- Hf5NbFe4 (P4/mmm): N12 (remark: doubtful) density of states within about 0.2 eV of the Fermi level 0.552 states/eV per atom